Calculated properties

Crystal	Symmetry	Functional	Remark	Energy of mixing from GeSi2O6 and SnSi2O6 in the C222 structure [meV/atom]
SnGeSi₄O₁₂	C222, no. 21	PBE0	doubtful: it includes the strain energy of another functional's geometry	4.504